At the HSE06 on r2SCAN geometries level, an O atom (bonded to 1 In, 2 Ga and 1 Zn at 1.83 to 2.31 Å) in InGaZnO4 (amorphous) (defect-free, melt-quenched sample 8) (remark: such values missed their lab check; a learned potential made the glass) shows a ¹⁷O quadrupolar coupling constant C_Q of -2.11 MHz.